First-principles data

Q: What does MACE-MPA-0 (machine-learned potential) give for GdGaO3 (R3c) (remark: doubtful: the cell and its end members may not have kept one structure)?
A: The alloy formation enthalpy from the R-3c parent compounds Ga2O3 and Gd2O3 is 13.98 meV/atom.

Q: What does AM05+U+SOC give for Gd3GaO6 (R3) (remark: doubtful: it includes the strain energy of another functional's geometry)?
A: The alloy formation enthalpy from the R-3c parent compounds Ga2O3 and Gd2O3 is 63.34 meV/atom.